First-principles data

Crystal & Space group & Theory & Lowest optical phonon at the zone centre (negative if imaginary) [cm⁻¹] \\
\hline
GaB2N2P & P3m1 & DFT (PBE) & 212.7 \\